First-principles data

HfAu2In (Fm-3m), Pb substituting for In, 1 in 8 by hybrid DFT (HSE06) -> substitution energy 1.4 eV
AgPd₅Si (P4/mmm, #123), Mg on the Ag site, 1 out of 4 by hybrid DFT (HSE06) -> substitution energy -2.0 eV
L12 Ni₃Ge (Pm-3m, #221), Nb on the Ge site, 1 out of 8 by DFT (r2SCAN) -> substitution energy 0.1 eV
CuSc₄Te (P2₁/m, #11), I on the Te site, 1 out of 4 by DFT-PBEsol -> substitution energy 1.0 eV